First-principles data

## zincblende cadmium telluride, Ge_Cd, net spin 0 μB at charge +2 and 1 μB at charge +1
r²SCAN results
remark: such values missed their lab check
structural relaxation energy of the q = +2 state from the atomic positions of the q = +1 state: 0.31 eV
HR factor, q = +2, starting at the q = +1 geometry: 23
1D effective phonon energy ħΩ, charge +2, +2/+1 CCD: 13 meV
structural relaxation energy of the q = +1 state from the atomic positions of the q = +2 state: 0.34 eV
HR factor, q = +1, starting at the q = +2 geometry: 26
1D effective phonon energy ħΩ, charge +1, +2/+1 CCD: 13 meV

## α-Al2O3 [R-3c], Rh on Al's site, charge -1, spin 1/2, about C1 symmetry, nucleus: O with 3 Al at 1.82 to 1.98 Å and 1 Rh at 2.07 Å, 2.07 Å from the atom with the most spin
HSE results
¹⁷O isotropic hyperfine coupling constant: -13.5 MHz
uniaxial hyperfine constant b of the oxygen-17 nucleus (A∥ = a + 2b): -2.62 MHz
¹⁷O quadrupole coupling constant: 2.62 MHz
quadrupolar asymmetry parameter ηQ: 0.70
∫(ρ↑ − ρ↓) dV over the atom's Voronoi cell: 0.011 electrons
atomic s spin population ρs (PAW sphere): 0.001 electrons